First-principles data

α-aluminum oxide, gallium replacing aluminum, charge -1, spin 1/2, about C3 symmetry, nucleus: O with 3 Al at 1.80 to 1.91 Å and 1 Ga at 2.00 Å, 2.0 Å from the atom with the most spin, mean of 3 alike / HSE (remark: this charge is never the stable one) / integrated p spin density inside the atomic PAW sphere 0.074 electrons
monoclinic HfO2 (P21/c), Fe on Hf's site, charge +2, spin 3, about C1 symmetry, nucleus: O with 1 Fe at 1.80 Å and 2 Hf at 2.16 to 2.18 Å, 1.8 Å from the atom with the most spin / HSE (remark: a lower, rearranged state exists) / integrated p spin density inside the atomic PAW sphere 0.101 electrons
low quartz (silica), carbon replacing oxygen adjacent to carbon replacing oxygen, charge -1, spin 1/2, about C1 symmetry, nucleus: O with 2 Si at 1.60 to 1.65 Å, 2.86 Å from the atom with the most spin / HSE / integrated p spin density inside the atomic PAW sphere 0.015 electrons